Q: What does r2SCAN give for Zn_W in a-Ta$_{40}$W$_{35}$Si$_{25}$ (mean value over the sites sampled) (remark: a learned potential made the glass)?
A: The Bader effective charge of Zn, positive for electron loss is -0.21 e, the V$_B$(Zn) is 13.3 Å^3, the magnetic moment on Zn is 0 Bohr magnetons and the minimum interatomic distance to Zn is 2.44 Å.

Q: What does r2SCAN on r2SCAN+rVV10 geometries give for a surface Zn atom (bonded to 3 O, and to C of the adsorbate; 0.7 Å below the adsorbate-free surface's top heavy atom) beside intact adsorbed Pt(MeCp)Me3 on am-InGaZnO$_4$ with a surface OH concentration of 6.9 per nm² (adsorbed at an areal density of 0.86/nm²) (remark: one small patch, and a learned potential made the glass; the surface is metastable, as it has a lower form; partly dissociated, with a bond stretched by over 18%; a bond of the surface opens)?
A: The atoms-in-molecules (AIM) charge on Zn in the ground state is 1.23 e and the Q$_{Bader}$ of Zn (final state, incl. core-hole charge) is 1.73 e.